According to rev-vdW-DF2, OH adsorbed on Ir(111) precovered with 9.7 O per nm² (1.03 nm² cell) (remark: the layer rearranges into a higher form than its reference, and a lower one may exist; the search may have missed a lower arrangement of the layer) has a total net Bader charge summed over the adsorbate atoms of -0.36 e, a Δφ on adsorption of 0.03 eV and a highest harmonic vibrational frequency of the adsorbate of 3585 cm⁻¹.

At the rev-vdW-DF2 level, O₂ adsorbed on a (0001) ruthenium surface already carrying 1.3 ethylcyclopentadienyl ligands per square nanometer (1.59 nm² cell) (remark: an adsorbed state may be short-lived; only a state on top of the layer, and a chemisorbed one may have been missed) shows a total net Bader charge summed over the adsorbate atoms of -0.19 e, a Δφ on adsorption of 0.38 eV and a highest harmonic vibrational frequency of the adsorbate of 1363 cm⁻¹.

At the r2SCAN+rVV10 level, acetylacetone (enol) adsorbed on Mo(110), with half a layer of O in threefold hollows (2×1) (coverage 0.89 per nm², intact) (remark: at best metastable, as a reacted form is lower in r2SCAN+rVV10) shows a q_ads (Bader, net) of 0.04 e and a ΔΦ of -1.41 eV.

According to r2SCAN+rVV10, NEt3 adsorbed on amorphous SiO2 with 4.1 F per nm² (coverage 0.69 per nm², intact) (remark: one small patch, and a learned potential made the glass; the surface is metastable, as it has a lower form) has a q_ads (Bader, net) of 0.04 e and an adsorption-induced vacuum level shift of -0.16 eV.

According to r2SCAN+rVV10, sulfur atom adsorbed on the clean (100) facet of TiN (coverage 0.86 per nm²) (remark: a bond of the surface opens) has a q_ads (Bader, net) of -0.92 e, a ΔΦ of 1.23 eV and an unsigned net spin moment of the adsorbate by Hirshfeld population analysis of 0.00 Bohr magnetons.

According to r2SCAN+rVV10, adsorption system of SiCl₄ on hydroxylated Al₂O₃(0001) (α phase), 15.3 bridging OH nm^-2 (coverage 0.73 per nm², intact) has a q_ads (Bader, net) of 0.01 e and an adsorption-induced vacuum level shift of -0.01 eV.

According to r2SCAN+rVV10, adsorbed C₂H₆ on bare Rh(111) (coverage 1.01 per nm², intact) has a q_ads (Bader, net) of 0.00 e and a ΔΦ of -0.44 eV.